Relaxed structures from a DFT study of interstitial Cu near the interface of amorphous Al2O3 on amorphous InGaZnO4

They can include metastable forms and reference structures, such as a clean host or a free molecule. Learned potentials proposed many of the starting structures, and made any amorphous part.

A periodic cell (Al52CuGa20In20O158Zn20, charge +4, net moment 1 μB), relaxed in r2SCAN:
271
Lattice="11 0 0 0 11 0 0 0 25.6374" pbc="T T T"
Ga 8.301 3.715 0.08
O 7.595 9.463 0.19
O 0.289 9.899 0.224
In 2.618 3.972 0.511
Zn 3.505 0.55 0.691
O 5.742 7.173 0.683
Zn 6.831 0.115 0.782
Ga 5.71 5.284 1.105
In 3.615 7.529 1.091
O 1.427 7.724 1.142
In 9.425 9.088 1.057
O 5.787 3.199 1.167
O 9.02 5.205 1.153
In 0.031 6.138 1.219
O 3.86 5.399 1.343
Zn 0.11 2.874 1.597
O 9.15 3.007 1.605
O 3.345 9.817 1.608
O 0.265 0.96 1.686
O 2.997 2.195 1.664
Zn 1.468 9.644 1.836
O 0.971 4.46 2.205
O 5.756 0.281 2.408
O 8.749 10.601 2.445
O 9.639 7.504 2.517
Ga 5.817 2.127 2.594
O 6.409 5.532 2.885
Zn 8.432 5.839 3.027
Ga 10.328 0.278 3.103
O 4.304 7.702 3.113
Ga 2.845 2.03 3.478
O 0.379 9.722 3.477
In 4.244 9.884 3.528
Zn 8.899 2.898 3.561
O 7.24 2.054 3.743
O 1.031 6.696 3.687
O 4.609 2.681 3.918
Zn 4.989 4.705 3.996
Ga 1.35 4.862 4.006
Ga 10.724 7.97 3.961
In 7.341 10.918 4.139
O 2.881 0.367 4.205
Zn 2.847 7.122 4.245
O 9.386 4.576 4.28
In 6.009 7.327 4.34
O 1.643 3.013 4.416
O 10.12 1.485 4.477
O 5.992 9.393 4.53
O 3.216 5.205 4.615
O 7.922 6.887 4.987
Zn 1.556 10.182 5.048
O 2.913 8.822 5.132
O 8.756 10.09 5.465
Ga 5.651 2.45 5.564
O 6.174 4.229 5.562
Zn 0.146 2.974 5.708
O 10.644 8.157 5.758
O 6.554 0.936 5.93
O 0.864 4.937 5.932
In 8.287 4.98 5.977
O 5.07 6.815 6.199
In 9.733 0.589 6.472
In 2.786 4.118 6.461
In 8.652 8.251 6.554
O 4.104 2.404 6.667
Zn 0.29 6.574 6.725
O 0.799 10.788 6.745
In 3.837 8.292 6.931
O 9.7 2.68 7.036
Zn 2.701 0.935 7.103
O 1.498 2.58 7.25
O 4.129 10.392 7.316
Zn 5.689 5.389 7.405
O 9.416 6.316 7.357
O 1.692 7.722 7.625
In 6.321 10.817 7.63
O 7.43 4.476 7.832
O 7.029 8.817 7.754
Ga 0.762 9.332 7.908
O 8.39 0.451 8.119
O 4.005 4.567 8.18
In 8.032 2.568 8.527
Ga 4.348 2.66 8.631
O 6.029 1.873 8.681
O 10.073 9.098 8.67
In 0.186 3.062 8.815
Zn 8.666 5.523 8.992
O 4.177 8.286 9.036
O 3.288 1.111 9.114
Ga 3.859 10.187 9.232
O 1.922 9.758 9.374
O 5.932 6.061 9.461
O 10.902 1.148 9.585
Zn 2.153 7.692 9.591
In 6.291 8.162 9.595
O 9.384 3.795 9.708
O 5.698 10.328 9.813
In 9.322 10.917 9.951
Zn 1.612 0.535 10.092
O 1.542 3.923 10.131
Ga 4.392 5.237 10.11
O 8.274 7.054 10.178
Ga 9.893 7.96 10.192
O 4.381 3.374 10.437
O 0.39 6.99 10.444
Zn 6.086 1.186 10.547
O 8.027 1.488 10.583
O 3.046 6.428 10.714
Ga 2.758 3.039 11.28
Zn 6.967 5.935 11.365
O 9.674 9.417 11.363
In 1.22 5.463 11.612
O 2.138 1.398 11.695
In 9.137 2.767 11.759
O 3.533 9.294 11.797
O 5.132 5.716 11.946
Ga 4.227 7.415 11.951
O 6.032 8.211 11.981
O 5.254 1.092 12.239
O 10.573 4.111 12.387
O 8.03 4.708 12.407
Zn 5.188 10.171 12.414
O 2.614 4.246 12.664
O 10.153 1.106 12.755
Cu 9.543 5.789 12.85
Ga 0.973 1.202 13.07
Ga 9.907 9.032 13.165
O 8.639 7.593 13.334
Ga 2.404 9.115 13.288
Zn 4.245 4.811 13.472
O 3.253 7.314 13.487
O 0.635 8.356 13.467
Ga 5.949 2.004 13.617
O 7.823 2.237 13.645
O 0.325 5.821 13.712
Ga 6.895 8.228 13.742
O 1.654 10.745 13.886
O 5.85 3.804 13.994
O 6.448 10.024 14.013
Al 7.69 4.07 14.088
Al 0.079 4.078 14.202
O 0.952 2.544 14.272
O 9.563 9.976 14.683
In 9.34 1.096 14.78
Al 0.681 7.147 14.783
O 9.404 3.815 14.884
O 7.503 5.584 15.066
O 3.247 9.243 15.06
O 5.791 7.555 15.2
O 5.381 1.386 15.297
O 4.159 5.687 15.34
Al 3.727 7.511 15.287
Al 2.064 10.434 15.62
Al 6.267 10.858 15.578
O 3.122 3.394 15.777
Al 5.854 5.701 15.834
O 2.055 6.794 15.756
O 10.287 7.285 15.826
Al 1.443 2.533 16.032
O 0.739 4.31 15.979
Al 2.521 5.05 16.074
Al 8.688 6.517 16.093
O 7.857 0.359 16.189
Al 9.863 9.033 16.221
O 2.28 1.013 16.264
Al 4.661 2.732 16.326
O 8.184 8.259 16.327
O 0.591 9.652 16.317
O 10.563 1.909 16.463
Al 9.764 3.555 16.707
O 5.785 4.09 16.738
O 5.598 9.751 16.762
Al 6.531 8.204 16.925
O 8.964 5.161 17.236
O 8.085 2.83 17.283
O 4.035 7.684 17.273
O 6.679 6.374 17.392
Al 7.281 4.361 17.64
O 2.807 10.185 17.662
Al 7.908 1.156 17.764
O 2.515 5.219 17.845
Al 4.269 9.334 17.834
O 4.352 1.93 17.852
O 1.573 2.587 18.018
Al 1.08 9.603 18.016
Al 2.694 1.081 18.09
Al 2.779 6.894 18.274
O 10.162 9.102 18.372
O 10.368 3.529 18.493
O 1.385 7.948 18.506
Al 10.925 1.781 18.604
O 6.516 0.532 18.656
O 9.353 0.807 18.722
Al 1.198 4.281 18.661
O 6.781 8.506 18.712
O 0.906 0.191 18.8
O 0.169 5.725 19.076
Al 10.716 7.442 19.141
Al 7.236 6.801 19.165
Al 9.462 5.021 19.265
Al 5.144 1.541 19.409
O 7.491 4.77 19.354
O 8.993 6.848 19.352
O 4.595 9.381 19.631
Al 9.501 10.28 19.59
O 3.399 0.932 19.836
Al 6.423 9.979 19.788
O 3.511 6.753 19.881
O 1.957 4.173 20.316
O 0.467 1.898 20.425
O 5.966 2.852 20.405
O 5.984 6.422 20.377
O 8.041 10.165 20.51
Al 1.001 0.184 20.683
Al 4.859 7.786 20.731
Al 6.143 4.662 20.787
O 2.16 9.797 20.842
O 5.613 0.39 20.895
O 0.174 7.591 20.926
Al 3.826 10.554 20.921
O 9.726 4.596 20.993
Al 2.982 5.468 20.953
O 10.521 10.234 20.999
Al 1.353 2.957 21.465
O 6.199 8.817 21.466
O 4.368 4.595 21.645
Al 6.533 1.735 21.745
Al 0.028 5.647 21.808
Al 1.764 8.267 21.792
O 1.731 6.348 21.908
O 3.627 8.16 22.026
Al 7.628 9.57 22.124
O 8.215 2.226 22.254
O 7.168 4.794 22.303
Al 8.779 4 22.379
O 0.992 0.447 22.504
O 2.731 2.397 22.475
O 0.574 4.016 22.623
Al 10.632 10.197 22.831
O 3.894 10.905 22.756
Al 4.137 3.365 22.917
O 9.1 9.047 22.95
O 9.908 6.071 23.045
O 7.079 0.05 23.112
O 5.6 2.364 23.126
Al 2.47 0.814 23.299
O 0.806 8.844 23.265
O 5.056 6.409 23.638
Al 6.61 5.737 23.71
Al 4.177 7.872 23.657
Al 8.412 1.251 23.773
Al 9.318 7.474 23.787
Al 5.357 10.796 23.765
O 9.939 0.413 24.124
O 9.317 3.731 24.119
O 7.619 7.135 24.199
Al 0.1 3.949 24.302
O 5.381 9.094 24.256
O 4.056 3.456 24.682
O 2.843 8.012 24.762
O 2.124 0.529 24.958
Al 5.687 2.608 25.043
Al 1.065 8.38 25.024
O 6.699 4.598 25.106
O 7.527 1.94 25.174
O 1.02 5.119 25.239
Al 6.583 8.184 25.201
O 5.202 0.776 25.252
O 0.482 2.537 25.277
O 10.281 7.644 25.274
Al 0.388 0.722 25.451

A periodic cell (Al52CuGa20In20O158Zn20, charge +4, net moment 1 μB), relaxed in r2SCAN:
271
Lattice="11 0 0 0 11 0 0 0 25.6374" pbc="T T T"
Ga 8.325 3.714 0.073
O 7.601 9.434 0.165
O 0.276 9.876 0.244
In 2.638 3.981 0.53
Zn 3.496 0.539 0.706
O 5.778 7.167 0.704
Zn 6.803 0.023 0.844
In 9.426 9.05 1.029
Ga 5.73 5.279 1.115
In 3.636 7.527 1.097
O 1.431 7.706 1.143
O 5.793 3.188 1.184
O 9.032 5.201 1.158
In 0.036 6.122 1.187
O 3.882 5.401 1.365
Zn 0.126 2.871 1.58
O 9.165 3.008 1.602
O 3.342 9.808 1.627
O 0.253 0.955 1.682
O 2.99 2.187 1.666
Zn 1.465 9.617 1.843
O 0.986 4.46 2.188
O 5.736 0.266 2.442
O 8.725 10.575 2.427
O 9.645 7.494 2.504
Ga 5.822 2.116 2.606
O 6.421 5.524 2.898
Zn 8.442 5.835 3.021
Ga 10.304 0.262 3.082
O 4.309 7.697 3.123
Ga 2.845 2.021 3.48
Zn 8.9 2.895 3.55
O 0.365 9.716 3.473
In 4.233 9.874 3.555
O 7.252 2.036 3.742
O 1.033 6.691 3.696
O 4.608 2.674 3.922
Zn 4.989 4.7 3.992
Ga 1.354 4.859 3.995
Ga 10.719 7.961 3.957
In 7.335 10.904 4.149
O 2.877 0.366 4.226
O 9.391 4.568 4.278
Zn 2.849 7.114 4.251
In 6.016 7.323 4.346
O 1.631 3.01 4.393
O 10.113 1.471 4.46
O 3.217 5.195 4.615
O 5.984 9.386 4.556
O 7.932 6.894 4.99
Zn 1.541 10.173 5.039
O 2.904 8.815 5.139
O 8.756 10.077 5.46
Ga 5.641 2.447 5.573
O 6.175 4.222 5.561
Zn 0.138 2.972 5.682
O 10.651 8.154 5.755
O 6.538 0.929 5.929
O 0.863 4.925 5.926
In 8.282 4.986 5.965
O 5.068 6.811 6.201
In 9.735 0.585 6.446
In 2.781 4.11 6.458
In 8.661 8.255 6.578
O 4.099 2.399 6.673
Zn 0.289 6.561 6.712
O 0.787 10.779 6.736
In 3.829 8.276 6.942
O 9.7 2.675 7.025
Zn 2.7 0.922 7.09
O 1.491 2.555 7.214
O 9.418 6.311 7.346
O 4.111 10.377 7.319
Zn 5.688 5.389 7.406
O 1.698 7.696 7.618
In 6.298 10.809 7.628
O 7.431 4.487 7.825
O 7.028 8.817 7.777
Ga 0.752 9.304 7.874
O 8.377 0.458 8.085
O 4.002 4.565 8.172
In 8.03 2.579 8.494
Ga 4.337 2.659 8.64
O 10.054 9.053 8.61
O 6.027 1.888 8.672
In 0.194 3.049 8.782
Zn 8.662 5.546 8.978
O 3.273 1.106 9.111
O 4.167 8.279 9.057
Ga 3.834 10.177 9.236
O 1.89 9.741 9.354
O 5.927 6.055 9.46
O 10.893 1.166 9.605
Zn 2.115 7.661 9.593
In 6.283 8.17 9.623
O 9.399 3.826 9.681
O 5.68 10.351 9.799
In 9.314 10.912 9.881
O 1.601 3.907 10.047
Zn 1.601 0.521 10.087
Ga 4.367 5.245 10.09
O 8.255 7.054 10.194
Ga 9.886 7.949 10.178
O 4.374 3.387 10.444
O 0.346 6.913 10.392
Zn 6.105 1.197 10.532
O 8.051 1.515 10.555
O 3.009 6.4 10.717
Ga 2.751 3.032 11.286
O 9.689 9.437 11.273
Zn 6.98 5.872 11.35
In 1.087 5.333 11.552
O 2.146 1.38 11.697
In 9.155 2.825 11.679
O 3.442 9.327 11.758
O 5.149 5.754 11.933
Ga 4.184 7.441 11.896
O 5.924 8.315 11.953
O 5.236 1.169 12.206
O 10.893 3.567 12.337
O 8.259 4.838 12.432
Zn 5.051 10.261 12.378
O 2.583 4.238 12.684
O 10.184 0.635 12.81
Ga 0.962 1.179 13.046
Cu 9.309 6.377 13.032
Ga 10.062 9.618 13.097
O 8.468 7.965 13.292
Ga 2.373 9.101 13.287
Zn 4.239 4.842 13.437
O 0.55 8.405 13.389
O 7.872 2.259 13.528
O 0.075 5.734 13.55
O 3.245 7.332 13.45
Ga 5.979 2.045 13.586
Ga 6.742 8.39 13.723
O 5.919 3.865 13.9
O 1.673 10.733 13.893
Al 7.75 4.106 14.04
O 6.286 10.152 14.021
Al 0.033 3.959 14.113
O 0.787 2.353 14.39
Al 0.58 7.09 14.611
In 9.351 1.17 14.847
O 9.515 10.042 14.79
O 9.381 3.715 14.885
O 7.531 5.619 15.031
O 3.222 9.221 15.074
O 5.766 7.586 15.201
O 5.344 1.477 15.266
O 4.136 5.687 15.333
Al 3.664 7.491 15.268
O 1.964 6.741 15.58
Al 2.055 10.423 15.631
Al 6.191 10.94 15.604
O 10.236 7.272 15.712
O 3.071 3.407 15.792
Al 5.852 5.721 15.779
O 0.682 4.29 15.88
Al 2.425 5.053 16.039
Al 1.419 2.513 16.082
Al 8.65 6.551 16.12
O 7.78 0.472 16.186
Al 9.872 9.014 16.21
O 2.281 0.999 16.297
Al 4.625 2.769 16.335
O 0.586 9.639 16.321
O 8.192 8.283 16.386
O 10.557 1.932 16.606
Al 9.803 3.618 16.717
O 5.792 4.106 16.689
O 5.567 9.772 16.774
Al 6.526 8.234 16.913
O 8.977 5.194 17.222
O 8.119 2.88 17.34
O 3.949 7.664 17.26
O 6.684 6.382 17.355
Al 7.279 4.396 17.616
O 2.781 10.162 17.698
Al 7.893 1.204 17.787
O 2.321 5.268 17.82
Al 4.241 9.307 17.837
O 4.351 1.947 17.855
O 1.589 2.604 18.045
Al 1.047 9.585 18.023
Al 2.687 1.074 18.109
Al 2.735 6.892 18.31
O 10.134 9.124 18.382
O 10.436 3.654 18.506
O 1.296 7.885 18.452
Al 10.915 1.804 18.579
O 6.509 0.545 18.671
O 6.742 8.495 18.709
O 0.887 0.19 18.797
O 9.33 0.855 18.759
Al 1.203 4.266 18.799
Al 7.211 6.794 19.155
Al 10.671 7.491 19.245
O 7.453 4.789 19.339
O 8.977 6.823 19.338
Al 5.138 1.554 19.416
Al 9.406 4.997 19.364
O 0.171 5.747 19.621
O 4.584 9.38 19.635
Al 9.49 10.314 19.587
O 3.4 0.947 19.845
Al 6.411 9.976 19.79
O 3.514 6.733 19.875
O 0.493 1.921 20.399
O 5.947 2.856 20.432
O 2.061 4.128 20.37
O 5.977 6.425 20.389
O 8.034 10.148 20.505
Al 1.02 0.205 20.671
Al 4.85 7.789 20.731
Al 6.109 4.667 20.81
O 5.604 0.388 20.905
O 0.132 8.071 20.885
O 2.185 9.836 20.869
Al 3.838 10.569 20.934
O 9.618 4.377 21.01
Al 2.961 5.518 21.034
O 10.513 10.296 21.004
Al 1.412 2.898 21.493
O 6.189 8.816 21.464
Al 0.041 5.496 21.627
O 4.365 4.629 21.705
Al 6.506 1.725 21.767
Al 1.744 8.283 21.799
O 1.647 6.404 21.85
O 3.62 8.121 22.03
Al 7.627 9.551 22.122
O 8.186 2.154 22.306
O 7.133 4.752 22.321
Al 8.71 3.905 22.404
O 0.986 0.503 22.497
O 2.775 2.371 22.515
O 0.599 3.984 22.592
O 9.948 6.178 22.778
Al 10.641 10.213 22.843
O 3.902 10.881 22.78
O 9.109 9.074 22.948
Al 4.153 3.372 22.954
O 7.059 10.999 23.14
O 5.596 2.345 23.155
Al 2.474 0.787 23.318
O 0.843 8.909 23.296
Al 6.629 5.72 23.724
O 5.085 6.416 23.689
Al 9.366 7.461 23.698
Al 4.174 7.858 23.663
Al 8.373 1.162 23.807
Al 5.352 10.767 23.8
O 9.936 0.393 24.144
O 9.33 3.845 24.111
O 7.665 7.112 24.168
Al 0.125 3.934 24.272
O 5.379 9.068 24.272
O 4.077 3.455 24.715
O 2.851 7.998 24.776
O 2.113 0.502 24.974
Al 1.073 8.371 25.023
Al 5.703 2.587 25.07
O 6.714 4.596 25.128
O 7.542 1.952 25.172
O 1.043 5.094 25.22
O 10.305 7.601 25.218
Al 6.601 8.14 25.173
O 5.217 0.752 25.287
O 0.452 2.515 25.254
Al 0.374 0.705 25.46

A periodic cell (Al52CuGa20In20O158Zn20, charge +2, net moment 1 μB), relaxed in r2SCAN:
271
Lattice="11 0 0 0 11 0 0 0 25.6374" pbc="T T T"
O 7.573 9.492 0.229
O 0.281 9.93 0.249
Ga 8.305 3.765 0.312
In 2.582 3.959 0.504
Zn 6.962 0.268 0.701
Zn 3.557 0.553 0.691
O 5.698 7.194 0.652
In 9.412 9.106 1.048
Ga 5.698 5.311 1.072
O 8.973 5.344 1.09
In 3.58 7.524 1.092
O 5.859 3.248 1.174
In 10.953 6.156 1.167
O 1.397 7.734 1.152
O 3.845 5.392 1.344
O 9.096 2.677 1.606
Zn -0.001 2.916 1.645
O 3.332 9.848 1.638
O 3.106 2.212 1.668
O 0.421 0.99 1.751
Zn 1.456 9.659 1.851
O 0.938 4.497 2.191
O 5.823 0.312 2.376
O 8.776 10.639 2.444
O 9.638 7.569 2.536
Ga 5.771 2.147 2.574
O 6.394 5.583 2.864
Zn 8.443 5.845 2.936
Ga 10.348 0.337 3.074
O 4.285 7.725 3.104
Ga 2.839 2.044 3.459
Zn 8.841 2.919 3.492
O 0.38 9.763 3.502
In 4.243 9.911 3.529
O 1.026 6.735 3.746
O 7.14 2.148 3.827
O 4.588 2.727 3.907
Zn 4.966 4.738 3.946
Ga 1.327 4.895 3.985
Ga 10.717 8.016 3.975
In 7.346 10.952 4.102
O 9.37 4.583 4.247
O 2.916 0.416 4.275
Zn 2.85 7.148 4.266
In 6.023 7.356 4.283
O 1.628 3.036 4.37
O 10.093 1.506 4.48
O 5.997 9.424 4.503
O 3.199 5.222 4.594
O 7.923 6.933 4.977
Zn 1.556 10.214 5.049
O 2.915 8.858 5.138
O 8.737 10.084 5.44
Ga 5.757 2.486 5.478
O 6.17 4.304 5.532
Zn 0.142 2.966 5.658
O 10.65 8.185 5.785
O 6.628 0.961 5.947
O 0.857 4.925 5.938
In 8.283 5.031 5.933
O 5.053 6.86 6.128
In 9.731 0.573 6.431
In 2.811 4.104 6.41
In 8.642 8.266 6.549
O 4.192 2.421 6.615
Zn 0.281 6.571 6.711
O 0.769 10.785 6.742
In 3.849 8.312 6.925
Zn 2.797 0.96 7.005
O 9.771 2.647 7.061
O 1.547 2.539 7.174
Zn 5.688 5.418 7.32
O 9.396 6.341 7.346
O 4.153 10.422 7.281
O 1.705 7.713 7.625
In 6.35 10.857 7.633
O 7.462 4.455 7.785
O 7.036 8.861 7.759
Ga 0.762 9.32 7.883
O 8.444 0.454 8.128
O 4.022 4.569 8.124
In 8.1 2.59 8.502
Ga 4.416 2.7 8.565
O 6.095 1.901 8.66
O 10.101 9.082 8.705
In 0.248 3.054 8.75
Zn 8.585 5.578 8.979
O 4.169 8.344 9.038
O 3.328 1.17 9.085
O 5.945 6.146 9.235
Ga 3.86 10.241 9.184
O 1.927 9.799 9.333
Zn 2.174 7.677 9.584
In 6.297 8.19 9.588
O 10.936 1.242 9.736
O 9.456 3.868 9.674
O 5.686 10.401 9.8
In 9.392 10.918 9.927
O 1.677 3.878 10.019
Zn 1.667 0.576 10.077
Ga 4.541 5.285 10.059
O 8.303 7.111 10.194
Ga 9.96 7.966 10.27
O 4.517 3.42 10.388
O 0.429 6.922 10.433
Zn 6.15 1.263 10.531
O 8.105 1.53 10.585
O 3.11 6.396 10.679
Ga 2.9 3.039 11.215
O 9.88 9.48 11.377
In 1.171 5.295 11.528
O 2.304 1.385 11.704
In 9.249 2.858 11.661
Zn 7.216 6.196 11.697
Ga 4.213 7.462 11.844
O 3.398 9.34 11.761
O 5.317 5.828 11.852
O 5.873 8.433 11.88
O 5.261 1.187 12.204
O 0.029 3.506 12.347
Zn 5.069 10.287 12.261
O 8.387 4.763 12.505
O 2.737 4.26 12.596
O 10.258 0.841 12.799
Ga 1.045 1.371 12.993
O 8.052 7.455 13.061
Ga 10.578 9.895 13.074
Cu 9.406 6.287 13.341
Ga 2.429 9.055 13.299
Zn 4.355 4.906 13.374
O 0.669 8.304 13.386
O 3.393 7.315 13.466
Ga 5.974 2.029 13.621
O 7.861 2.203 13.608
O 0.214 5.667 13.551
Ga 6.639 8.359 13.721
O 1.393 10.665 13.83
O 5.945 3.851 13.884
O 6.245 10.118 14.027
Al 0.109 3.94 14.149
Al 7.787 4.046 14.062
O 1.038 2.457 14.383
O 9.48 9.971 14.534
Al 0.656 7.018 14.609
In 9.297 1.117 14.837
O 9.45 3.694 14.87
O 7.517 5.529 15.081
O 3.137 9.216 15.062
O 5.746 7.571 15.244
O 5.377 1.457 15.313
O 4.168 5.649 15.33
Al 3.708 7.473 15.303
O 10.106 7.178 15.45
O 2.005 6.711 15.614
Al 6.177 10.893 15.619
Al 1.941 10.368 15.667
O 3.119 3.361 15.839
Al 5.861 5.668 15.833
Al 9.801 8.953 15.919
O 0.722 4.276 15.961
Al 1.461 2.493 16.114
Al 2.509 5.015 16.071
O 7.811 0.302 16.191
Al 8.564 6.482 16.215
O 2.257 0.944 16.276
O 0.449 9.564 16.34
Al 4.637 2.715 16.414
O 8.204 8.277 16.368
O 10.567 1.854 16.49
Al 9.809 3.517 16.712
O 5.782 4.075 16.767
O 5.517 9.741 16.774
Al 6.523 8.239 16.938
O 8.093 2.747 17.245
O 8.959 5.082 17.226
O 6.762 6.392 17.332
O 3.964 7.626 17.273
O 2.71 10.096 17.64
Al 7.301 4.249 17.659
Al 7.899 1.085 17.787
O 2.519 5.198 17.835
O 4.321 1.866 17.906
Al 4.19 9.279 17.853
O 1.572 2.569 18.036
Al 2.642 1 18.141
Al 0.961 9.539 18.09
Al 2.759 6.845 18.362
O 10.351 3.482 18.505
O 1.388 7.902 18.539
Al 10.906 1.755 18.65
O 10.228 9.073 18.636
O 6.491 0.485 18.651
O 9.341 0.771 18.747
Al 1.19 4.282 18.686
O 6.746 8.481 18.71
O 0.902 0.191 18.805
O 0.139 5.716 18.909
Al 9.481 5.019 19.239
Al 7.223 6.776 19.169
O 7.481 4.713 19.344
O 8.962 6.809 19.301
Al 10.721 7.413 19.303
Al 5.122 1.471 19.48
O 4.55 9.312 19.628
Al 9.483 10.279 19.692
Al 6.382 9.938 19.817
O 3.346 0.842 19.872
O 3.473 6.711 19.965
O 5.955 6.364 20.336
O 0.481 1.908 20.432
O 5.993 2.774 20.448
O 1.911 4.22 20.363
O 7.993 10.157 20.529
Al 0.99 0.189 20.726
Al 6.154 4.598 20.803
Al 4.854 7.738 20.764
O 2.059 9.737 20.842
O 5.566 0.322 20.886
O 9.783 4.695 20.963
O 0.118 7.455 21.026
Al 3.758 10.432 20.969
Al 2.966 5.458 21.095
O 10.45 10.392 21.108
Al 1.313 2.977 21.5
O 6.216 8.751 21.454
O 4.399 4.557 21.646
Al 6.605 1.638 21.831
Al 0.073 5.768 21.849
Al 1.666 8.168 21.796
O 3.623 8.263 22.011
O 1.846 6.277 22.181
Al 7.594 9.602 22.161
O 8.268 2.335 22.259
O 7.193 4.854 22.304
Al 8.87 4.186 22.407
O 1.02 0.482 22.535
O 2.714 2.449 22.509
O 0.464 3.977 22.649
O 3.874 10.924 22.773
Al 4.157 3.362 22.934
Al 10.618 10.254 22.893
O 6.986 0.094 23.014
O 9.072 9.078 23.006
O 5.619 2.385 23.136
O 9.795 5.933 23.112
Al 2.485 0.853 23.324
O 0.779 8.87 23.288
O 5.03 6.447 23.577
Al 4.152 7.918 23.645
Al 6.584 5.768 23.708
Al 9.288 7.462 23.779
Al 5.354 10.836 23.764
Al 8.717 1.729 23.884
O 10.015 0.543 24.198
O 9.326 3.542 24.209
O 7.584 7.173 24.198
Al 0.111 3.95 24.343
O 5.37 9.127 24.254
O 4.072 3.483 24.698
O 2.839 8.061 24.782
O 2.157 0.541 24.983
Al 5.726 2.65 25.03
Al 1.054 8.409 25.027
O 6.702 4.617 25.094
O 7.512 1.96 25.19
O 1.007 5.168 25.222
O 10.279 7.675 25.24
Al 6.566 8.23 25.209
O 5.207 0.817 25.252
O 0.605 2.595 25.357
Al 0.454 0.763 25.517
